Computed values

mercury beryllium telluride (HgBeTe2) (I-42d), wavelength: 10600 by at 10600 nm, r2SCAN carried to HSE06's gap by Miller's rule -> largest effective NLO coefficient among phase-matching directions at 10600 nm 71.20 pm/V, squared phase-matched non-linear coefficient over refractive index cubed at 10600 nm 203.29 pm²/V², powder SHG coefficient at 10600 nm 60.21 pm/V, largest nonlinear optical coefficient d at 10600 nm with all waves polarised in the same direction 82.27 pm/V